Computed values

Compound	Symmetry	Case	Theory	Remark	Isotropic ⁹¹Zr hyperfine coupling a [MHz]
monoclinic ZrO2	P21/c	Ge on Zr's site next to Sc on Zr's site, charge 0, spin 1/2, about C1 symmetry, nucleus: Zr with 7 O at 2.08 to 2.22 Å, 3.17 Å from the atom with the most spin	PBEsol on HSE06 geometries	a lower, rearranged state exists; the isotropic part is numerically unsure by about 3 MHz; the isotropic part lacks core polarization	4.83
HfZrO4 (HZO)	No. 7	Mn_Hf, polar orthorhombic phase, Hf and Zr in alternate (001) planes, charge -1, spin 2, about C1 symmetry, nucleus: Zr with 7 O at 2.04 to 2.25 Å, 3.37 Å from the atom with the most spin	hybrid DFT (HSE06)	hardly checked against measurements for such a metal; the isotropic part is numerically unsure by about 3 MHz; the isotropic part lacks core polarization	-1.68